Computed values

1. Hf3ZrS5Se3 [Pm]: r²SCAN+D3(BJ) hole effective mass (harmonic mean over directions) 0.319 m0